First-principles data

Crystal	Case	Method	Remark	Reverse activation barrier from the separately adsorbed products [eV]
Si2H6_ads + Cl_ads → SiH3SiH2_ads + HCl_ads on mixed Ni/Si-terminated NiSi(111) pre-covered with 6.9 Cl per nm²	in-plane cell area 1.16 nm²	rev-vdW-DF2	this method missed its lab check on clean surfaces' barriers; the surface itself rearranges	1.01